Computed values

compound & symmetry & system & functional & remark & result \\
\hline
NbTi$_{2}$SiC$_{4}$ & P3m1 & - & HSE & - & average DOS within approximately ±0.2 eV of the Fermi level 0.410 states/eV per atom \\
AsP & P3m1 & neutral As vacancy, 36-atom cell & SCAN+rVV10 & - & average DOS within approximately ±0.4 eV of the Fermi level 0.203 states/eV per atom \\
ordered Ba$_{0.5}$Ca$_{0.5}$N$_{2}$ & C2 & - & GGA-PBEsol & - & average DOS within approximately ±0.4 eV of the Fermi level 0.461 states/eV per atom \\
Ti$_{5}$Ge$_{3}$ & Fmmm & neutral missing Ti atom (14-fold site), 32-atom cell & r2SCAN+D3(BJ)-ATM & - & average DOS within approximately ±0.4 eV of the Fermi level 0.935 states/eV per atom \\
LaSc$_{2}$Ni & P4/mmm & Mn atom occupying a Ni lattice site, 1 in 8 & r2SCAN+rVV10 & - & substitution energy E$_{sub}$ 1.50 eV \\
AcYTl2Se4 & P2/m & Hg substituting for Tl (site 1 of 2), 1 in 8 & r²SCAN & - & unit-cell parameter a 7.573 Å; lattice parameter b 4.365 Å; lattice parameter c 8.061 Å; average nearest-neighbor distance at the 6-coordinate dopant site 3.248 Å; volume change per atom -0.814 % \\
ordered Cd$_{0.4}$Zn$_{0.6}$O & Imm2 & Cu atom occupying a Zn lattice site (site 1 of 2), 1 in 9 & GGA-PBEsol & - & substitution energy E$_{sub}$ 2.57 eV \\
Mg$_{6}$Pt$_{2}$Ag(10-11) slab & P-3m1 & 7.2 Å film & r²SCAN & - & average DOS within approximately ±0.2 eV of the Fermi level 0.401 states/eV per atom \\
TiWMoAl(110) slab & F-43m & 8.8 Å film & GGA-PBEsol & - & specific surface energy 2.32 J/m2 \\
NdIrSi3 & I4mm & (100) surface, 4.2 Å film & PBEsol+SOC & - & average DOS within approximately ±0.2 eV of the Fermi level 1.270 states/eV per atom; maximum local spin moment 3.075 μ_B; maximum absolute local orbital moment 2.165 μ_B \\
CaMg$_{2}$AsSb(11-20) slab & P3m1 & 11.2 Å film & GGA-PBEsol & - & specific surface energy 0.76 J/m2 \\
Nb$_{3}$WMo$_{2}$(010) slab & Cm & 6.4 Å film & BEEF-vdW & - & average DOS within approximately ±0.2 eV of the Fermi level 1.140 states/eV per atom \\
NpOs$_{2}$Si$_{2}$(100) slab & I4/mmm & 6.2 Å film & GGA-PBEsol & - & mean nearest-neighbour (NN) spacing 2.498 Å; vertical distance between the film's topmost and bottommost nuclei 4.305 Å; min. internuclear distance 2.293 Å \\
CaPuO$_{4}$ & R-3m & neutral missing O atom (10-fold site), 24-atom cell & HSE & - & cell spin magnetic moment 10 μ_B; maximum local spin moment 2.682 μ_B \\
KLi$_{6}$BiO$_{6}$ & R-3m & Sn atom occupying a Bi lattice site, 1 in 4 & r²SCAN & - & unit-cell parameter a 8.375 Å; lattice parameter c 7.267 Å; average nearest-neighbor distance at the 6-coordinate dopant site 2.101 Å; volume change per atom -0.705 % \\
ordered Hf$_{0.375}$Zr$_{0.625}$N & P3m1 & - & DFT-LDA & doubtful: it includes the strain energy of another functional's geometry & formation energy -2.16 eV atom⁻¹ \\
Te$_{2}$As$_{2}$Se & - & Sc atom occupying a Te lattice site in a sheet, 1 in 24 & r²SCAN & doubtful & WF 4.92 eV \\
HfO2 & Pca21 & (110) surface, 7.2 Å film & HLE16 & - & ionization energy 7.41 eV \\
ordered In$_{0.5}$Al$_{0.5}$P$_{0.5}$Sb$_{0.5}$(010) slab & Cc & 17.0 Å film & r²SCAN & - & ionization energy 5.16 eV \\
CrWN$_{2}$ & Cm & Mo atom occupying a Cr lattice site, 1 in 8 & GGA-PBEsol & - & unit-cell parameter a 4.919 Å; lattice parameter b 2.857 Å; lattice parameter c 5.570 Å; average nearest-neighbor distance at the 6-coordinate dopant site 2.149 Å; volume change per atom 0.769 % \\
ordered SnSe$_{0.5}$Te$_{0.5}$ & Pmm2 & - & SCAN+rVV10 & - & average volume per atom 30.0 A^3/atom \\
ordered HfSn$_{0.5}$Ge$_{0.5}$O$_{4}$ & Cmm2 & Ti atom occupying a Sn lattice site, 1 in 4 & PET-OMAD-S (machine-learned potential) & - & substitution energy E$_{sub}$ -4.23 eV \\
hilgardite-1A (Ca$_{2}$H$_{2}$B$_{5}$O$_{10}$Cl) & - & neutral missing O atom (site 2 of 10), 40-atom cell & r²SCAN & - & average nearest-neighbor outward relaxation at the defect site -0.172 Å; largest displacement of a host atom 0.364 Å \\
Sn$_{2}$GeSi$_{9}$ & Pmm2 & neutral missing Ge atom, 48-atom cell, from the pure elements & GGA-PBEsol & doubtful: a label or description may not fit the structure that was computed & defect formation energy 1.27 eV \\